We ran r2SCAN on amorphous indium gallium zinc oxide (In:Ga:Zn = 1:1:2 in atomic ratio) with interstitial oxygen (where the defect of charge 0 is a peroxide species, first O coordinated to Ga at 1.89 and 1.97 Å, second to Zn at 2.10 Å and In at 2.14 Å) (remark: a learned potential made the glass; not checked against measurements, and a related check on crystals missed; the RPA puts such levels lower in energy; one site in one model; includes a lasting rearrangement of the glass) and found that its trap depth E_c − E_t (0/2-) is 1.07 eV. We ran HSE06 on O_i defect in amorphous Ga-Zn oxide, cation ratio Ga:Zn = 2:1 (at a site where it rests at charge 0 as a peroxide ion, with O bonded to Ga at 1.89 Å, Ga at 2.00 Å, Zn at 2.45 Å, and O bonded to Zn at 1.97 Å, Ga at 2.07 Å) (remark: a learned potential made the glass; not checked against measurements, and a related check on crystals missed; a single hole may be bound too weakly; one site in one model) and found that its trap depth E_c − E_t (0/1-) is 1.06 eV.